NiRh₂ in P6₃/mmc, no. 194; r2SCAN; net magnetic moment μ: 0.9 μ_B/atom